Calculated properties

Tantalum at the titanium position in a sheet of TiS2 (with 11.1% tantalum) was studied in DFT-PBEsol, where its work function equals 5.65 eV. Within DFT-PBEsol, the (11-20) facet of VYN2 (P63/mmc, no. 194) (t_film = 6.1 Å) is found to have a work function of 2.65 eV. Within r2SCAN+D3(BJ)-ATM, the (100) surface of LaAg2Al2 (P4/nmm) (13.2 Å film) is found to have a work function of 3.80 eV. Within DFT-HSE06, the (110) facet of Rh5Ti4Sc (P4/mmm, no. 123) (t_film = 8.4 Å) is found to have a work function of 4.22 eV. Within DFT-PBEsol, the (100) facet of Fe2LuSi2 (I4/mmm, no. 139) (t_film = 7.7 Å) is found to have a work function of 4.45 eV. The (10-11) facet of BaSi2 (P6/mmm, no. 191) (t_film = 11.6 Å) was studied in DFT-r2SCAN, where its work function equals 3.00 eV. The (110) facet of AuNb8 (I4/mmm, no. 139) (t_film = 6.8 Å) was studied in DFT-PBEsol, where its work function equals 4.62 eV. The (11-20) facet of Pt3Ti2ZrSi3 (P3m1, no. 156) (t_film = 4.2 Å) was studied in DFT-r2SCAN, where its work function equals 3.85 eV. The (110) facet of Si2C (I41/amd, no. 141) (t_film = 6.9 Å) was studied in HSE03, where its work function equals 5.09 eV. Within DFT (LDA), a sheet of Ti2SiAsTe2 (P-4m2, no. 115) (3 layers thick) is found to have a work function of 4.88 eV. Within DFT-HSE06, the (11-20) facet of Ga4CuNi2Y (R-3m, no. 166) (t_film = 4.1 Å) is found to have a work function of 4.39 eV. Within BEEF-vdW, the (11-20) facet of Al3AgNi (R3m, no. 160) (t_film = 5.7 Å) is found to have a work function of 4.47 eV. Within vdW-DF2, the (001) facet of Zr3Hf2N5 (I4/mmm, no. 139) (t_film = 11.3 Å) (remark: doubtful) is found to have a work function of 2.89 eV. The (100) facet of Ir2LaB2C (I4/mmm, no. 139) (t_film = 9.6 Å) was studied in rev-vdW-DF2, where its work function equals 4.38 eV. Within optB88-vdW, the (100) facet of marcasite FeS2 (t_film = 4.4 Å) is found to have a work function of 4.78 eV. Within r2SCAN+D3(BJ), the (11-20) facet of In3Ag (P-6m2, no. 187) (t_film = 4.8 Å) is found to have a work function of 4.19 eV. Within r2SCAN+rVV10, the (100) surface of NiAg2Cu4 (I4mm) (6.9 Å film) (remark: doubtful: the cells may differ in a second way, such as a distortion that only some of them made, so their differences needn't come from the stated change) is found to have a work function of 4.32 eV. The (010) facet of NbHf4C2N3 (Cm, no. 8) (t_film = 9.0 Å) was studied in DFT-PBEsol, where its work function equals 2.76 eV. Within DFT-HSE06, the (100) facet of Ni2CoW (I4/mmm, no. 139) (t_film = 3.5 Å) (remark: doubtful: the cells may be in different spin or electronic states, so their differences needn't come from the stated change) is found to have a work function of 4.80 eV. The (101) facet of Cu4La3P4O2 (I4/mmm, no. 139) (t_film = 11.8 Å) was studied in DFT-r2SCAN, where its work function equals 4.18 eV. Within DFT-PBEsol, a (101) film of Sc2O (approximately 12 Å thick, with Ga on the outermost Sc sites) is found to have a work function of 3.42 eV. Within r2SCAN+rVV10, the (100) facet of Ni2TiHf (P21/m, no. 11) (t_film = 14.2 Å) is found to have a work function of 4.10 eV. The (110) facet of AgPtZrMg (F-43m, no. 216) (t_film = 9.3 Å) was studied in HSE12s, where its work function equals 3.89 eV. The (110) facet of NiPdHf (I4mm, no. 107) (t_film = 4.6 Å) was studied in DFT-r2SCAN, where its work function equals 4.10 eV. The (101) facet of Ru2LaP2 (I4/mmm, no. 139) (t_film = 7.5 Å) was studied in vdW-DF-cx, where its work function equals 4.51 eV. The (010) surface of Ca2Ir2InSn3 (Cm) (10.8 Å film) was studied in DFT-PBEsol, where its work function equals 4.05 eV. The (001) facet of Bi2In3Ca (C2/c, no. 15) (t_film = 13.2 Å) was studied in DFT-PBEsol, where its work function equals 3.98 eV. The (001) facet of CrWB (Pnma, no. 62) (t_film = 10.6 Å) was studied in DFT-r2SCAN, where its work function equals 4.50 eV. The (11-20) facet of In2TaTi3 (P-3m1, no. 164) (t_film = 9.3 Å) was studied in DFT-HSE06, where its work function equals 4.59 eV. A (100) film of Pd2V (approximately 12 Å thick, with Ni on the outermost Pd sites) was studied in DFT-HSE06, where its work function equals 4.28 eV. Within HSE12, the (10-10) facet of HfSc2B6 (P6/mmm, no. 191) (t_film = 4.7 Å) (remark: doubtful) is found to have a work function of 4.20 eV. Within DFT (LDA), the (110) facet of AlWTaTi (P4mm, no. 99) (t_film = 11.5 Å) is found to have a work function of 4.99 eV.